DFT results

rhombohedral In4Al2P3Sb2As in R3 / LDA (remark: doubtful: it includes the strain energy of another functional's geometry) / excess enthalpy over a mechanical mixture of R3 In4Al2P3As3 and R3 In4Al2P3Sb3 4.990 meV per atom